Computed values

compound  case  theory  calculated bandgap [eV]  experiment
B1 lead selenide  at a pressure of 4 GPa  GW (G₀W₀@PBE)  0.49  PbSe (NaCl type, Fm-3m) at ambient pressure: band gap 0.26 eV (at L)